Computed values

Formula, Space group, Theory, Result
BaSn₂Bi, Cmcm, r2SCAN+rVV10, mean Bader basin volume (Ba) 27.0 Å³; mean Bader basin volume (Sn) 33.4 Å³; mean Bader basin volume (Bi) 37.1 Å³
Ra₃CaSn₂O₆, P-3m1, r2SCAN, mean Bader basin volume (Ra) 28.5 Å³; mean Bader basin volume (Ca) 11.2 Å³; mean Bader basin volume (Sn) 25.7 Å³; mean Bader basin volume (O) 15.7 Å³
Na₄Pu₃HfTe₈, R-3m, r2SCAN+rVV10, mean Bader basin volume (Na) 10.2 Å³; mean Bader basin volume (Pu) 23.5 Å³; mean Bader basin volume (Hf) 15.7 Å³; mean Bader basin volume (Te) 47.0 Å³
FeNi4Ir2, C2/m, r2SCAN, mean Bader basin volume (Fe) 9.4 Å³; mean Bader basin volume (Ni) 10.5 Å³; mean Bader basin volume (Ir) 16.3 Å³
Pb2YUS6, R3, r2SCAN+rVV10, mean Bader basin volume (Pb) 25.8 Å³; mean Bader basin volume (Y) 14.6 Å³; mean Bader basin volume (U) 18.4 Å³; mean Bader basin volume (S) 30.2 Å³
Ta₂RhAu, Pmmm, r2SCAN, mean Bader basin volume (Ta) 14.2 Å³; mean Bader basin volume (Rh) 17.4 Å³; mean Bader basin volume (Au) 19.5 Å³
Ca₃PdPt₈, R3m, r2SCAN, mean Bader basin volume (Ca) 12.4 Å³; mean Bader basin volume (Pd) 18.9 Å³; mean Bader basin volume (Pt) 20.1 Å³
Gd₆TcO₁₂, R-3, r2SCAN, mean Bader basin volume (Gd) 14.6 Å³; mean Bader basin volume (Tc) 9.3 Å³; mean Bader basin volume (O) 14.1 Å³
YAu₃Zn₃, R-3, r2SCAN, mean Bader basin volume (Y) 14.8 Å³; mean Bader basin volume (Au) 23.1 Å³; mean Bader basin volume (Zn) 15.1 Å³
La₄NiCu₃, Pmm2, r2SCAN, mean Bader basin volume (La) 26.0 Å³; mean Bader basin volume (Ni) 22.2 Å³; mean Bader basin volume (Cu) 23.0 Å³
Ca₂RhP, Amm2, r2SCAN, mean Bader basin volume (Ca) 15.1 Å³; mean Bader basin volume (Rh) 31.5 Å³; mean Bader basin volume (P) 29.7 Å³
Cs3Rb2US6, C2/m, r2SCAN+rVV10, mean Bader basin volume (Cs) 39.8 Å³; mean Bader basin volume (Rb) 28.5 Å³; mean Bader basin volume (U) 17.4 Å³; mean Bader basin volume (S) 36.0 Å³
CaMnRhAs₂, I-4m2, r2SCAN, mean Bader basin volume (Ca) 14.0 Å³; mean Bader basin volume (Mn) 12.2 Å³; mean Bader basin volume (Rh) 19.9 Å³; mean Bader basin volume (As) 23.7 Å³
InSb₃S₆, P2₁/m, r2SCAN+rVV10, mean Bader basin volume (In) 18.3 Å³; mean Bader basin volume (Sb) 23.3 Å³; mean Bader basin volume (S) 29.5 Å³
C₄H₁₆In₂N₂Sb₂Se₇, C2/c, r2SCAN+rVV10, mean Bader basin volume (N) 10.4 Å³; mean Bader basin volume (H) 5.6 Å³; mean Bader basin volume (In) 20.6 Å³; mean Bader basin volume (Sb) 27.5 Å³; mean Bader basin volume (C) 9.8 Å³; mean Bader basin volume (Se) 37.6 Å³
Sr₂AgAu₃As₄, P-4m2, r2SCAN, mean Bader basin volume (Sr) 19.3 Å³; mean Bader basin volume (Ag) 20.0 Å³; mean Bader basin volume (Au) 24.5 Å³; mean Bader basin volume (As) 22.5 Å³
NpNbO₄, C2/c, r2SCAN+U, mean Bader basin volume (Np) 17.6 Å³; mean Bader basin volume (Nb) 9.8 Å³; mean Bader basin volume (O) 13.3 Å³
ordered Mg₀.₇₅Cd₀.₂₅Br₂, R-3m, r2SCAN+rVV10, mean Bader basin volume (Mg) 5.9 Å³; mean Bader basin volume (Cd) 16.5 Å³; mean Bader basin volume (Br) 36.4 Å³
Pt6CuAl, P4/mmm, r2SCAN, mean Bader basin volume (Pt) 17.0 Å³; mean Bader basin volume (Cu) 10.1 Å³; mean Bader basin volume (Al) 4.8 Å³
Sr₈CoMn₂N₈, C2/m, r2SCAN, mean Bader basin volume (Sr) 18.9 Å³; mean Bader basin volume (Co) 27.9 Å³; mean Bader basin volume (Mn) 14.8 Å³; mean Bader basin volume (N) 18.4 Å³
CaPuO2Br, P21/m, r2SCAN+U, mean Bader basin volume (Ca) 13.6 Å³; mean Bader basin volume (Pu) 21.2 Å³; mean Bader basin volume (O) 15.7 Å³; mean Bader basin volume (Br) 41.6 Å³
Hf₄TiN₄, I4/m, r2SCAN, mean Bader basin volume (Hf) 12.9 Å³; mean Bader basin volume (Ti) 12.6 Å³; mean Bader basin volume (N) 12.0 Å³
NaLiFeI₅, C2/c, r2SCAN+U+rVV10, mean Bader basin volume (Na) 12.1 Å³; mean Bader basin volume (Li) 4.3 Å³; mean Bader basin volume (Fe) 14.2 Å³; mean Bader basin volume (I) 52.5 Å³
CsRb3Zn2H8, P-3m1, r2SCAN, mean Bader basin volume (Cs) 40.9 Å³; mean Bader basin volume (Rb) 29.9 Å³; mean Bader basin volume (Zn) 18.1 Å³; mean Bader basin volume (H) 14.2 Å³
La₂MgZn₃In₄, P-4m2, r2SCAN, mean Bader basin volume (La) 25.4 Å³; mean Bader basin volume (Mg) 7.5 Å³; mean Bader basin volume (Zn) 20.5 Å³; mean Bader basin volume (In) 29.1 Å³
NiCr₂GeO₆, R3, r2SCAN+U, mean Bader basin volume (Ni) 8.7 Å³; mean Bader basin volume (Cr) 7.7 Å³; mean Bader basin volume (Ge) 6.3 Å³; mean Bader basin volume (O) 11.1 Å³
Y₃SbAs₂, P-3m1, r2SCAN+rVV10, mean Bader basin volume (Y) 15.9 Å³; mean Bader basin volume (Sb) 39.9 Å³; mean Bader basin volume (As) 34.3 Å³
Na₃CrH₇, Cm, r2SCAN, mean Bader basin volume (Na) 9.4 Å³; mean Bader basin volume (Cr) 10.0 Å³; mean Bader basin volume (H) 10.5 Å³
Mg4NiCu, P4/mcc, r2SCAN, mean Bader basin volume (Mg) 8.7 Å³; mean Bader basin volume (Ni) 35.8 Å³; mean Bader basin volume (Cu) 33.4 Å³
InSbSe, Pm, r2SCAN+rVV10, mean Bader basin volume (In) 23.6 Å³; mean Bader basin volume (Sb) 41.2 Å³; mean Bader basin volume (Se) 35.0 Å³
TlReCl₆, R-3, r2SCAN+rVV10, mean Bader basin volume (Tl) 29.4 Å³; mean Bader basin volume (Re) 12.3 Å³; mean Bader basin volume (Cl) 26.0 Å³
YAgBr₄, C2/m, r2SCAN+rVV10, mean Bader basin volume (Ag) 20.3 Å³; mean Bader basin volume (Y) 14.7 Å³; mean Bader basin volume (Br) 36.4 Å³